Simulation summary

rhombohedral ZnIn2S4 (ε_biax = +1.5% in the (0001) plane) was studied in r2SCAN+D3(BJ), where its lowest optical phonon at the zone centre (negative if imaginary) equals 35.46 cm⁻¹.

L12 TaCo3 (ε_biax = +2.4% in the (111) plane) was studied in PET-MAD-S 1.6 (machine-learned potential), where its lowest optical phonon at the zone centre (negative if imaginary) equals 161.5 cm⁻¹.

Within SevenNet-l3i5 (machine-learned potential), CsNa2CuO2 (I4/mmm, no. 139) is found to have a lowest optical phonon at the zone centre (negative if imaginary) of 41.08 cm⁻¹.

Within r2SCAN meta-GGA, Zr2Pb2CGe3 (Pmm2) is found to have a lowest optical phonon at the zone centre (negative if imaginary) of -100.7 cm⁻¹.